First-principles data

monoclinic Ag2 Ga1 In1 Se2 Te2 [C2, No. 5]; HSE06 with spin–orbit coupling; undoped electrical conductivity over relaxation time along the best-conducting direction at 600 K 0.00021 ×10¹⁸ per Ω m s; undoped electrical conductivity over relaxation time along the best-conducting direction at 900 K 0.010 ×10¹⁸ per Ω m s; intrinsic conductivity per relaxation time σ/τ at 600 K along the second most conductive axis 0.00020 ×10¹⁸ per Ω m s; intrinsic conductivity per relaxation time σ/τ at 900 K along the second most conductive axis 0.0098 ×10¹⁸ per Ω m s; undoped electrical conductivity over relaxation time along the third principal axis at 600 K 0.00018 ×10¹⁸ per Ω m s; undoped electrical conductivity over relaxation time along the third principal axis at 900 K 0.0089 ×10¹⁸ per Ω m s